{"compound": "C", "space_group": "#227", "system": "N-As pair (N_C–As_C), charge +1, spin 1/2, about Cs symmetry, nucleus: C with 4 C at 1.53 to 1.54 Å, 3.71 Å from the atom with the most spin, mean of 2 alike", "method": "PBEsol on HSE06 geometries", "isotropic ¹³C hyperfine coupling constant [MHz]": 14.2, "dipolar part of the ¹³C hyperfine interaction, (A∥ − A_iso)/2 [MHz]": 1.28, "local spin population from Voronoi analysis [electrons]": 0.011}
{"compound": "4H-SiC", "space_group": "#186", "system": "C-Ti pair (C_i–Ti_Si), 4H polytype, charge -1, spin 1/2, on the quasi-cubic site of Si, about Cs symmetry, nucleus: C with 1 C at 1.38 Å, 1 Si at 1.71 Å and 1 Ti at 1.91 Å, part of the defect and with the most spin", "method": "HSE06", "isotropic ¹³C hyperfine coupling constant [MHz]": 44.5, "dipolar part of the ¹³C hyperfine interaction, (A∥ − A_iso)/2 [MHz]": 45.8, "local spin population from Voronoi analysis [electrons]": 0.491, "PAW-sphere s spin population of the atom [electrons]": 0.015, "site-projected net spin of p character (PAW sphere) [electrons]": 0.258}